Computed values

According to PBE, As at the S position (As_S) in Al₄Te₂SeS (#6) (substituted fraction x = 1/4) has a ΔE_sub of 1.85 eV.
At the r²SCAN level, Cl at the Br position (Cl_Br) in a sheet of Y₂C₂IBr (substituted fraction x = 1/4) (remark: doubtful: it includes the strain energy of another functional's geometry) shows a ΔE_sub of -0.37 eV.
According to PBE, P substituting for Pb in MoPb2 (P3212) (1 in 18) (remark: doubtful: it includes the strain energy of another functional's geometry) has a ΔE_sub of -1.18 eV.
At the LDA level, In substituting for Sn in cubic BaSnO3 (Pm-3m) (1 in 8) (remark: doubtful: it includes the strain energy of another functional's geometry) shows a ΔE_sub of 2.16 eV.
At the PET-OMat-S (machine-learned potential) level, Ta at the Mo position (Ta_Mo) in WMoSe₄ (#187) (substituted fraction x = 1/4) (remark: doubtful: it includes the strain energy of another functional's geometry) shows a ΔE_sub of -0.38 eV.
According to SevenNet-0+D3(BJ) (machine-learned potential), vanadium at the W position (site 2 of 3) in WMoSi₄ (#3) (substituted fraction x = 1/6) has a ΔE_sub of -0.32 eV.
At the PBE level, P at the Se position (P_Se) in NbSSe (#164) (substituted fraction x = 1/8) (remark: doubtful: it includes the strain energy of another functional's geometry) shows a ΔE_sub of 1.54 eV.
According to vdW-DF-cx, Sn at the Ga position (Sn_Ga) (site 1 of 2) in InGa₂P₃ (#156) (substituted fraction x = 1/8) (remark: doubtful: it includes the strain energy of another functional's geometry) has a ΔE_sub of 1.42 eV.